Ge5Si4C (Imm2, #44), (001) plane strained biaxially by +1.5% | GFN1-xTB (tight binding) | calculated bandgap: 0.00 eV
Cr3WTi2C6 (C2/m), -1.5% uniaxial strain along [010] | r2SCAN meta-GGA | net spin moment: 0.52 μ_B/atom
AgGaS2 (P3m1), -3% uniaxial strain along [11-20] | HSE06 hybrid DFT | average strain perpendicular to the loading direction: 3.528 %
Sr5SSe4 (Immm, #71) | SevenNet-0 (machine-learned potential) | bulk modulus K: 42 GPa
Cd5HgS3Se3 (P3m1, #156) | PBEsol+D3(BJ) (remark: doubtful: the gap is so narrow that the bands may be inverted) | CBM effective mass: 0.05 mₑ
Hf2ZrN (Cmmm, #65) | HSE06 hybrid DFT | bulk modulus K: 146 GPa
Zn3Sb2 (P-3m1, #164) | HSE06 hybrid DFT | electronic DOS in a window of about ±0.2 eV centered on the Fermi energy: 0.223 states/eV per atom
Ti4InC2O (P-6m2, #187) | r2SCAN meta-GGA | atomic volume: 12.4 Å³/atom
Sn2Ge3Si3 (Amm2, #38) | SCAN+rVV10 | atomic volume: 24.2 Å³/atom
Fe3N2 (R-3c, #167) | MS-PBEl | electronic DOS in a window of about ±0.2 eV centered on the Fermi energy: 1.143 states/eV per atom
Sr3Sc2ZrO9 (P-3m1, #164) | TM (remark: doubtful: it includes the strain energy of another functional's geometry) | formation energy from the elements: -3.05 eV atom⁻¹
C20H16Br2 (P-1, #2), (001) plane strained biaxially by -1.6% | r2SCAN+rVV10 | energy difference ΔE with respect to the unstrained lattice: 0.340 meV atom⁻¹ | average in-plane stress (σ_xx + σ_yy)/2 (tensile > 0): -0.393 GPa